First-principles data

Compound, Case, Theory, Remark, Result
α-cristobalite SiO2(101) with 4.9 single silanols per nm², "Cl atom (in Cl3HMo; bonded to Mo; accepting 2 H bonds from O; one of 3 alike) of the adsorbed product of the step O-MoCl4* + AlHMe2 → O-MoHCl3* + AlMe2Cl (earlier: MoCl5 binds at O-H and loses Cl as HCl), coverage 0.61 per nm²", HSE06 ΔSCF on r2SCAN+rVV10 geometries, "its lab check passed, but had no case like this; the product may have lower forms", "core-level Cl 2p3/2 binding energy (from the vacuum level of the adsorbate-free surface, calibrated to one measured line) 205.24 eV"
S segregant at the Σ11 (113)[1-10] STGB in fcc Ir, "lowest-energy interstitial site, one solute atom per 0.86 nm²", r²SCAN, this method missed its lab check, segregation energy from a substitutional site in bulk Ir (negative if bound) 0.50 eV
HCN on the Si/Ti-terminated C54 TiSi2(131) surface (a < b < c setting), -, rev-vdW-DF2, this method missed its lab check; the surface itself rearranges, "adsorption energy (negative if bound) -2.09 eV; formation energy (against CH4(g), NH3(g) and H2(g)) 1.12 eV"
fcc Cu Σ3 (552)/(112) [1-10] asymmetric tilt grain boundary, -, r²SCAN, not checked against measurements, work of separation 3.28 J/m²